First-principles data

compound; symmetry; theory; remark; result
Ca₂Cu₂PAs; #187; MACE-MPA-0 (machine-learned potential); -; "polycrystalline shear modulus in the Voigt-Reuss-Hill approximation 41.70 GPa; Hill Young's modulus EH 104.1 GPa; single-crystal elastic constant C11 152.5 GPa; single-crystal elastic constant C12 49.43 GPa; single-crystal elastic constant C13 38.80 GPa; single-crystal elastic constant C33 86.53 GPa"
TaHfW3; I4mm; LDA; -; formation enthalpy -0.03 eV/atom
CaAg₂Sn₃; #191; BLYP; without LO-TO splitting; highest-frequency Γ mode without LO–TO splitting 140 1/cm
Pd₃ZnO₆; #65; HSE06; -; calculated minimum vertical band gap 1.119 eV